Simulation summary

We ran DFT-LDA on GeGa2Se4 in R-3m and found that its computed band gap is 0.0 eV.

We ran DFT (PBE) on ordered CdSe0.5Te0.5 in P-6m2 and found that its volume is 27 Å³/atom.